Simulation summary

crystal; symmetry; system; method; remark; result
scheelite-type BaWO4; I41/a; interstitial He; r²SCAN; -; "binding energy for single-He insertion -0.53 eV; partial atomic volume of a single added He atom 3.3 Å^3; change in total magnetization of the cell upon insertion of one He atom 0.00 Bohr magnetons"
trigonal ScTi6C3O6; #162; He_i defect; r²SCAN; -; "binding energy for single-He insertion -0.61 eV; partial atomic volume of a single added He atom 2.8 Å^3; change in total magnetization of the cell upon insertion of one He atom 0.00 Bohr magnetons"
rhombohedral Y8C3OSe4; #166; He_i defect; r²SCAN; in a cell of 16 atoms; "binding energy for single-He insertion -1.54 eV; partial atomic volume of a single added He atom 6.5 Å^3"
monoclinic LaRu2P2; #11; He_i defect; r²SCAN; in a cell of 20 atoms, with one La atom pushed out of its site; "binding energy for single-He insertion -0.69 eV; partial atomic volume of a single added He atom 3.2 Å^3"
orthorhombic diniobium pentoxide; #62; He_i defect; r²SCAN; -; "binding energy for single-He insertion -0.41 eV; partial atomic volume of a single added He atom 2.1 Å^3; change in total magnetization of the cell upon insertion of one He atom 0.00 Bohr magnetons"
rhombohedral Sc6Ni15Si7; #160; He_i defect; r²SCAN; -; "binding energy for single-He insertion -1.16 eV; partial atomic volume of a single added He atom 2.6 Å^3; change in total magnetization of the cell upon insertion of one He atom -0.58 Bohr magnetons"
Zr2AlN; P63/mmc; interstitial He; r²SCAN; -; "binding energy for single-He insertion -1.67 eV; partial atomic volume of a single added He atom 4.5 Å^3; change in total magnetization of the cell upon insertion of one He atom 0.00 Bohr magnetons"
monoclinic MgNb8C6As4; #10; He_i defect; r²SCAN; -; "binding energy for single-He insertion -0.52 eV; partial atomic volume of a single added He atom 4.5 Å^3; change in total magnetization of the cell upon insertion of one He atom 0.00 Bohr magnetons"
tetragonal aluminum orthotantalate; #119; He_i defect; r²SCAN; -; "binding energy for single-He insertion -1.20 eV; partial atomic volume of a single added He atom 2.5 Å^3; change in total magnetization of the cell upon insertion of one He atom 0.00 Bohr magnetons"
hexagonal Lu2ReSi3; #194; He_i defect; r²SCAN; in a cell of 12 atoms; "binding energy for single-He insertion -2.49 eV; partial atomic volume of a single added He atom 9.8 Å^3"
rhombohedral Zr6AlN; #148; He_i defect; r²SCAN; -; "binding energy for single-He insertion -2.49 eV; partial atomic volume of a single added He atom 6.2 Å^3; change in total magnetization of the cell upon insertion of one He atom 0.00 Bohr magnetons"
trigonal Sc6Hf3C8; #162; He_i defect; r²SCAN; in a cell of 17 atoms; "binding energy for single-He insertion -0.56 eV; partial atomic volume of a single added He atom 1.5 Å^3"